Computed values

ωB97M-V/C-PCM//B3LYP-D4 predicts that aqueous hydrolysis of the silicon–nitrogen bond by H2O in silicon nitride modeled as the SiF3-N(SiH3)2 cluster (no further explicit waters, etchant at 1 mol/L, associative path) (remark: this method missed its lab check; ωB97M-V's Si-N barriers are far below those from measured etch rates) has an effective activation Gibbs energy at 25 °C (maximum rise above the lowest preceding minimum, reactants included) of 115.1 kJ/mol and a log₁₀(k_TST/s⁻¹) per bond (pure H₂O, 25 °C) of -7.4. HSE06 ΔSCF on r²SCAN+rVV10 geometries gives an N atom (in C8H25N4Ti; bonded to 2 C and Ti; accepting an H bond from O; one of 3 alike) of reacted Ti(NMe2)4 (turned into C8H25N4Ti (with H from the slab, on O)) on surface-hydroxylated anatase TiO2(001) (4.7 OH_t/nm²) (coverage 0.78 per nm²) (remark: its lab check passed, but had no case like this; the real surface's full reconstruction is left out; other products may be lower) a N 1s binding energy (referenced to the vacuum level of the adsorbate-free surface, calibrated to one measured line) of 403.52 eV. r²SCAN+rVV10 predicts that the etch step (*N)Si(OH)3 + H2O(g) → *NH + Si(OH)4(g) (H2O breaking the last Si-N back bond, with a neighbouring group of the surface as the proton's relay; once the site has reacted with 2 H2O; the site also has a dative bond to *NH2) on β-Si3N4(10-10) slab capped with 4.5 NH2/nm² and 4.5 NH/nm² (1.32 nm² cell) (remark: other bonds change too) has a minimum of the two new N-H bond lengths in the product of 1.01 Å and a length of the new N-H bond in the product, longer of two of 1.01 Å. HSE06 ΔSCF gives a Si atom (bonded to 1 O at 1.60 Å, 1 F at 1.67 Å and 2 Si at 2.33 to 2.36 Å; bonded to the added F; 0.5 Å into the Si from the interface) at an O vacancy with added F (charge +1; 0.5 Å into the amorphous HfO2 from the interface) in a stack of HfO2-on-silicon system with (001) substrate orientation (remark: atoms' shifts narrowly missed their lab check; one small model of the interface; the frozen core made Si's shifts 12% too large in test molecules) a Si 2p BE shift (zero at the mean line inside defect-free Si) of 2.13 eV. HSE06 on r²SCAN+rVV10 geometries predicts that rock salt ZnO with Al on 8.33% of the cation sites and compensating vacancies on 4.17% of the cation sites (stress-free, one quasi-random Zn42Al4O48 cell) (remark: not checked against measurements) has a VBM relative to wurtzite, aligned at the anions of -0.23 eV and a lowest unoccupied level relative to that of the wurtzite phase, aligned at the anions of 0.33 eV. DD-PBE0 on HSE06 geometries gives a Ge substitutional on Al paired with a Ga substitutional on Al in AlN (aluminum nitride) (charge 0, spin 1/2, about Cs symmetry) (remark: this charge is never the stable one) a total spin population on the Al atoms of 0.18 electrons, a total spin population on the Ga atoms of 0.00 electrons, a total spin population on the Ge atoms of 0.27 electrons and a total spin population on the N atoms of 0.54 electrons. r²SCAN gives an O atom (bonded to 3 Ga; 2.53 Å from the defect) at interstitial H (charge -1; as H on metal; nearest metals Ga at 1.7 Å, In at 1.9 Å, Ga at 2.9 Å, Ga at 3.0 Å and In at 3.5 Å) in amorphous In-Ga oxide (In:Ga = 1:1) (remark: such values missed their lab check; a learned potential made the glass; usually not the lowest form at this charge) a C_Q(¹⁷O) of 4.81 MHz and an asymmetry parameter of the nuclear quadrupole interaction of 0.41. harmonic transition-state theory on optB88-vdW//rev-vdW-DF2 predicts that the elementary step *CH3OH → *CH3O + *H on Rh(111) in the presence of 1.9 adsorbed MeCp per nm² (1.57 nm² cell) (remark: the same calculation in rev-vdW-DF2 missed its lab check on clean surfaces' barriers) has a lg(k_fwd/s⁻¹) at 200 °C of 6.2, a lg(k_fwd/s⁻¹) at 300 °C of 7.1, a lg(k_fwd/s⁻¹) at 400 °C of 7.7 and a common logarithm of the rate constant of the back reaction in s⁻¹ per site, at 300 °C and unit coverages of 6.9. ωB97X-D3(BJ) predicts that the gas-phase protolysis Al(CH3CH(CH3)O)(CH3)I + HI → Al(CH3CH(CH3)O)I2 + CH4 has an interatomic distance R(Al-I) of the newly created bond in the first product of 2.43 Å, a Mayer bond order of the new Al-I bond in the first product of 1.26, a Hirshfeld stockholder charge on the first product's aluminum atom of 0.47 e, a d(H–C) of the new bond in the second product of 1.10 Å and a H–C Mayer bond order in the second product (new bond) of 1.00. harmonic transition-state theory on optB88-vdW//rev-vdW-DF2 predicts that the reaction N2H4* → 2 NH2* on Mo(321) precovered with 3.0 (CH3)3CN per nm² (1.67 nm² cell) (remark: the same calculation in rev-vdW-DF2 missed its lab check on clean surfaces' barriers; the layer has a lower arrangement that the search missed; the layer rearranges into a higher form than its reference, and a lower one may exist; the search may have missed a lower arrangement of the layer) has a lg(k_fwd/s⁻¹) at 200 °C of 12.3, a lg(k_fwd/s⁻¹) at 300 °C of 12.6, a lg(k_fwd/s⁻¹) at 400 °C of 12.7 and a common logarithm of the rate constant of the back reaction in s⁻¹ per site, at 300 °C and unit coverages of -17.7. binary-encounter-Bethe (BEB) theory on Hartree-Fock orbitals with an ωB97M-V threshold gives gaseous ZnCl(O2CH) (name: chloro(formato)zinc) (remark: this method missed its lab check) a maximum total electron-impact ionization cross section of 9.59 Å². HISS predicts that Ca on Sn's site in rutile SnO2 in P42/mnm (net spin 2 μB at charge +2 and 3 μB at charge +1, in a metastable form at charge +2) (remark: may be a broken-symmetry spin state; the spin is unsure; such values missed their lab check) has a relaxation energy in charge state +2, from the equilibrium geometry of charge state +1 of 1.32 eV, a Huang–Rhys factor S for relaxation in charge state +2 from the geometry of charge state +1 of 40, an accepting-mode phonon energy ħΩ for charge state +2, along the +2/+1 configuration coordinate of 28 meV, a relaxation energy in charge state +1, from the equilibrium geometry of charge state +2 of 1.43 eV, a Huang–Rhys factor S for relaxation in charge state +1 from the geometry of charge state +2 of 39 and an accepting-mode phonon energy ħΩ for charge state +1, along the +2/+1 configuration coordinate of 32 meV. PBEsol on HSE06 geometries predicts that As on N's site next to Li on Ga's site in wurtzite GaN in P63mc (charge +1, spin 1/2, about C1 symmetry, nucleus: Ga with 4 N at 1.91 to 2.26 Å and 1 Li at 2.51 Å, 4.02 Å from the atom with the most spin) (remark: a lower, rearranged state exists) has a ⁶⁹Ga quadrupole coupling constant of 52.4 MHz and an atomic spin population (Voronoi partitioning) of 0.006 electrons. B3LYP-D4/C-PCM gives the first transition state in the aqueous cleavage of the Si-O bond of Si(OH)3-OC(O)CH3 (a cluster model of deposited SiO2) by HF (3 further explicit waters, etchant at 1 mol/L, associative path; at this point: Si-F forms and 2 H transfers) a length of the Si–O bond to the leaving group of 1.709 Å, an imaginary frequency (absolute value) of 187 cm-1, a forming Si–F bond distance of 2.280 Å and an attack angle relative to the bond to the leaving group of 176 °. r²SCAN+rVV10//rev-vdW-DF2 predicts that CH3C(CH2)(CH3)NH2* dissociation to CH3C(CH)(CH3)NH2* + H* at the (0001) surface of cobalt (remark: the same calculation in rev-vdW-DF2 missed its lab check) has an Ea from the adsorbed reactant of 0.55 eV. r²SCAN+rVV10 predicts that the reaction Si-O + H2S → Si-SH + H-O of one molecule with one Si-O bond in Si2N2O in non-crystalline form (at one 1.63 Å bond picked for a low transition state, with the attacked Si bonded to 3 O and 1 N, and the leaving O to 2 Si at an angle of 122° to the bond, in the product) (remark: a learned potential made the glass; the attacked bond doesn't fully break) has a Bader charge on the attacked Si atom of 3.09 e, a Bader charge of the leaving oxygen of -1.52 e, a Bader charge on the S atom of the molecule of -0.64 e and a partial charge (Bader) on the transferred H of 0.67 e.